Calculated properties

edge-site SiH(OH)-Si bond of a Si10 cluster model of H-terminated Si(100), oxidized in water by H2O2 + F⁻, 3 further explicit waters, etchant at 1 mol/L, its parts already together, multistep oxidation / B3LYP-D4/C-PCM (remark: this method missed its lab check) / Gibbs free energy increase at 25 °C between the two points that define the ωB97M-V barrier: 66.7 kJ mol⁻¹
Si-O bond breaking by H2PO4⁻(aq) in SiO2 modeled as a Si(OSiH3)(OH)2-OH cluster, 3 further explicit waters, etchant at 1 mol/L, associative path / B3LYP-D4/C-PCM (remark: this method missed its lab check) / Gibbs free energy increase at 25 °C between the two points that define the ωB97M-V barrier: 52.7 kJ mol⁻¹
aqueous oxidation of the Si-Ge bond in SiH2(OH)-GeH3, a cluster model of SiGe, by peracetic acid with HF, 3 further explicit waters, etchant at 1 mol/L, its parts already together, multistep oxidation / B3LYP-D4/C-PCM (remark: this method missed its lab check; ωB97M-V's barriers for Ge and SiGe are far above those from measured etch rates) / Gibbs free energy increase at 25 °C between the two points that define the ωB97M-V barrier: 86.7 kJ mol⁻¹
Ge-Ge bond cleavage in Ge(OH)2F-GeH3 (a cluster model of germanium) by HF2⁻ in aqueous solution, 3 further explicit waters, etchant at 1 mol/L, associative path / B3LYP-D4/C-PCM (remark: this method missed its lab check; B3LYP-D4 and ωB97M-V disagree, so the saddle may be misplaced; ωB97M-V's barriers for Ge and SiGe are far above those from measured etch rates) / Gibbs free energy increase at 25 °C between the two points that define the ωB97M-V barrier: 172.7 kJ mol⁻¹